Ag₅Zn₄ intermetallic in I4/mmm, No. 139 by r2SCAN → mean atomic volume 15.8 Å³ per atom
TaNbCo intermetallic in Fmmm, No. 69 by Eliashberg theory (on r2SCAN's linear response, with PBEsol's spin-orbit correction) → product λ⟨ω²⟩ of EPC constant and mean square phonon frequency in r2SCAN, with any SOC correction 221 meV², r2SCAN logarithmically averaged phonon energy ħω_log, with the spin-orbit coupling correction if any 16.6 meV
ordered CaZr₀.₅Ti₀.₅GeO₅ in P-1, No. 2, temperature: 300, mass of: Ti, mass: 91.2 by Boltzmann equation in r2SCAN, with Ti's mass set to 91.2 → average lattice thermal conductivity at 300 K (BTE, r2SCAN) with the atomic mass of one element changed 3.24 W/(m·K), largest eigenvalue of κ_lat (r2SCAN, phonon BTE, T = 300 K, one element's mass altered) 3.70 W/(m·K), r2SCAN BTE phonon thermal conductivity κph in the direction of poorest heat conduction at 300 K, with one element assigned a different mass 2.63 W/(m·K), lattice thermal conductivity anisotropy κ_max/κ_min at 300 K with one element's mass changed (BTE, r2SCAN) 1.40, r2SCAN BTE isotope-pure κph at T = 300 K, averaged over directions, with one element assigned a different mass 3.25 W/(m·K), average frequency-normalised phonon broadening at 300 K from Boltzmann transport in r2SCAN with a modified mass for one element 3.22 %
ordered Sn₀.₇₅Ge₀.₂₅Te in R3m, No. 160 by Boltzmann equation in r2SCAN+rVV10 → relative coherence contribution to the lattice thermal conductivity at 300 K (BTE, r2SCAN) 7.46 %, r2SCAN+rVV10 anisotropy ratio (max/min) of the lattice thermal conductivity at 300 K 1.05, lattice thermal conductivity along the least conductive direction at 300 K (dispersion-corrected r2SCAN) 1.96 W/(m·K), mean fractional phonon linewidth ⟨Γ/ω⟩ at T = 300 K from vdW-corrected r²SCAN 3.1 %, κl,avg (300 K, phonon BTE, r2SCAN) 2.02 W/(m·K)
TaMnSi in P-62m by r2SCAN → bulk modulus B 169 GPa
Li₆In₃Sn intermetallic in P2₁/m, No. 11 by r2SCAN → electron-phonon resistivity at 300 K 33.5 μΩ-cm
Sr3WO6 in P21/c by a calculation of effective masses (r2SCAN on HSE06's structure, without spin-orbit coupling) → m*_DOS,e 1.12 m_0, density of states effective mass of holes mdh 12.32 m_0, average effective mass of holes 5.38 m_0, closest approach in energy of the next band to the lowest conduction band in the vicinity of the CBM 0.00 eV, electron effective mass in the lightest direction 0.82 m_0, electron effective mass in the heaviest direction 1.80 m_0
chalcopyrite SnBeAs₂ in I-42d, No. 122 by DD-RSH-CAM with spin-orbit coupling → calculated Eg 1.22 eV